Computed values

Task: estimate the r2SCAN+U result for sarrabusite (Pb₅Cu(SeO₃)₄Cl₄).
Answer: shortest Se–O bond length 1.68 angstrom, shortest Cu–O bond length 2.00 angstrom, shortest Pb–O bond length 2.46 angstrom, shortest Cu–Cl bond length 2.67 angstrom and shortest Pb–Cl bond length 2.94 angstrom

Task: estimate the DFT-r2SCAN result for Ti₂CrIr₂AgAl₂ [P4̄m2, no. 115].
Answer: shortest Ti–Cr bond length 2.63 angstrom, shortest Ti–Ir bond length 2.63 angstrom, shortest Cr–Al bond length 2.65 angstrom, shortest Ir–Al bond length 2.65 angstrom and shortest Ag–Al bond length 2.67 angstrom

Q: What does DFT-r2SCAN give for Nb₃Fe₄Ge₄ [Immm, no. 71]?
A: The shortest Fe–Ge bond length is 2.36 angstrom and the shortest Nb–Ge bond length is 2.73 angstrom.

Task: estimate the DFT-r2SCAN result for Na₂SrSnS₄ [R3c, no. 161].
Answer: shortest Sn–S bond length 2.38 angstrom, shortest Na–S bond length 2.84 angstrom and shortest Sr–S bond length 3.00 angstrom

Task: estimate the DFT-r2SCAN result for Sr6Nb7O21 [R-3].
Answer: shortest Nb–O bond length 1.99 angstrom and shortest Sr–O bond length 2.77 angstrom

Q: What does r2SCAN+rVV10 give for Rb₂YbBr₄ [I4/mmm, no. 139]?
A: The shortest Yb–Br bond length is 2.79 angstrom and the shortest Rb–Br bond length is 3.33 angstrom.

Task: estimate the r2SCAN+U result for NbVF6 [P-1].
Answer: shortest Nb–F bond length 1.98 angstrom and shortest V–F bond length 2.05 angstrom

Q: What does DFT-r2SCAN give for Ce₂PH₄ [R3̄m, no. 166]?
A: The shortest Ce–H bond length is 2.27 angstrom, the H–H nearest-neighbor distance is 2.38 angstrom and the shortest P–H bond length is 2.87 angstrom.

Task: estimate the DFT-r2SCAN result for CePtH [Cmcm].
Answer: shortest Ce–H bond length 2.36 angstrom and Pt–Pt nearest-neighbor distance 2.73 angstrom

Q: What does DFT-r2SCAN give for La₇Sb [Fm3̄m, no. 225]?
A: The La–La nearest-neighbor distance is 3.61 angstrom and the shortest La–Sb bond length is 3.61 angstrom.

Q: What does r2SCAN+rVV10 give for Na₃Pr₂SmSe₆ [C2/m, no. 12]?
A: The shortest Sm–Se bond length is 2.93 angstrom, the shortest Pr–Se bond length is 2.97 angstrom and the shortest Na–Se bond length is 3.02 angstrom.

Q: What does r2SCAN+rVV10 give for C₅H₈BrIN₂OS [P1̄, no. 2]?
A: The shortest H–N bond length is 1.02 angstrom, the shortest C–H bond length is 1.09 angstrom, the shortest C–O bond length is 1.22 angstrom, the shortest C–N bond length is 1.32 angstrom, the shortest C–S bond length is 1.69 angstrom and the shortest S–I bond length is 2.58 angstrom.

Task: estimate the r2SCAN+U result for Cs₂TlCoF₆ [Immm, no. 71].
Answer: shortest Co–F bond length 1.92 angstrom, shortest Tl–F bond length 2.65 angstrom and shortest Cs–F bond length 3.24 angstrom

Q: What does r2SCAN+rVV10 give for ordered CsAuSe₀.₅S₀.₅ [Amm2, no. 38]?
A: The shortest Au–S bond length is 2.32 angstrom, the shortest Au–Se bond length is 2.43 angstrom, the shortest Cs–S bond length is 3.56 angstrom and the shortest Cs–Se bond length is 3.56 angstrom.

Task: estimate the r2SCAN+rVV10 result for BiSeCl [Pnma].
Answer: shortest Bi–Se bond length 2.75 angstrom and shortest Bi–Cl bond length 2.89 angstrom

Task: estimate the DFT-r2SCAN result for Li₃BaP₂ [C2/m, no. 12].
Answer: P–P nearest-neighbor distance 2.25 angstrom, shortest Li–P bond length 2.51 angstrom, Li–Li nearest-neighbor distance 2.62 angstrom and shortest Ba–P bond length 3.23 angstrom